Calculated properties

CsYSe2 [#194] by r2SCAN+rVV10 => energy to give off solid Se 4.10 eV per Se atom, mass that the first step gives off as Se 41.6 %